Simulation summary

formula & symmetry & functional & result \\
\hline
C$_6$H$_{10}$N$_2$S$_2$ & C2/c, No. 15 & r2SCAN+rVV10 & B/G ratio 1.96; longitudinal sound velocity 3.96 km/s; v$_t$ 2.18 km/s; Debye-averaged speed of sound 2.43 km/s; characteristic Debye temperature Θ 340 K; κ$_L$,min 1.0 W m-1 K-1 \\
Hf2GaSb3 & P-4m2 & r2SCAN meta-GGA & principal component of the electric field gradient at the hafnium site 4.06 ×10²¹ V/m²; EFG asymmetry (Hf) 0.84; Hf NQCC (absolute value) 331 MHz; Hf NQR frequency ν$_{NQR}$ (highest line) 65.5 MHz; principal component of the electric field gradient at the gallium site -11.0 ×10²¹ V/m²; EFG asymmetry (Ga) 0.00 \\
cadmium germanium nitride & I-42d, No. 122 & r2SCAN meta-GGA & bulk modulus K 163 GPa \\
WFeLaO$_6$ & Pc, No. 7 & r2SCAN+U & m$_e$* (DOS) 4.7 m_e; conduction band effective density of states N$_c$ at 300 K 2.5e+20 cm^-3; CB1–CB2 separation within the CBM spin channel 0.00 eV; hole mass 4.9 m_e; hole DOS mass m$_{dh}$ 7.1 m_e; N$_v$ at 300 K 4.8e+20 cm^-3 \\